First-principles data

r2SCAN+rVV10 predicts that zinc blende Al0.75Sc0.25N with Zn on 2.08% of the cation sites and Si on 2.08% of the cation sites (stress-free, one quasi-random Al34Sc12SiZnN48 cell) has an effective coordination number of Al of 4.0, a mean bond length at Al sites of 1.905 Å, an effective coordination number of Sc of 4.0, a mean bond length at Sc sites of 2.064 Å, an effective coordination number of Zn of 4.0 and a mean bond length at Zn sites of 2.033 Å.
ωB97X-D3(BJ) gives gaseous Ga(tBu)2⁺ (singlet, cation of: bis(tert-butyl)gallium) a center–ligand internuclear distance R(Ga–C) of 1.950 Å and a C–Ga–C angle of 180 degrees.
r2SCAN ΔSCF on r2SCAN+rVV10 geometries predicts that a Cl atom (bonded to Ir of the surface) of reacted TaCl5 (split into Cl4Ta (on Ir and O) and Cl (on Ir)) on Ir(111), with a quarter layer of O in fcc hollows (2×2) (coverage 0.98 per nm²) (remark: not checked against measurements; other products may be lower) has a Cl 2p3/2 core-electron binding energy (CEBE) shift, with the work function of the surface without adsorbate added, vs. the mean CEBE of the inequivalent Cl atoms attached to Ta in an isolated TaCl5 molecule of -3.49 eV, an initial-state part of the Cl 2p3/2 shift (relative to Cl bonded to Ta in gaseous TaCl5, the mean over its unlike such atoms, after adding the adsorbate-free surface's work function) of -0.80 eV and a final-state (screening) part of the Cl 2p3/2 shift (relative to Cl bonded to Ta in gaseous TaCl5, the mean over its unlike such atoms, after adding the adsorbate-free surface's work function) of -2.69 eV.
RPBE//r2SCAN+rVV10 predicts that the reaction SiH3* + H* → SiH2* + H2(g) (elimination from an adsorbed fragment; the group's H leaves with the other site's H) at neighbouring atoms of two dimers in one row (Ge-SiH3 and Ge-H) on otherwise H-covered Ge(001)-2×1 (2.56 nm² cell) (remark: not checked against measurements) has a ΔE_rxn (separated products, best site found) of 0.80 eV.